Calculated properties

Crystal	Symmetry	System	Theory	Electron affinity (EA) [eV]
MgCd2SeTe2	Cm	(010) surface, 6.7 Å film	HSE06@PBE	3.5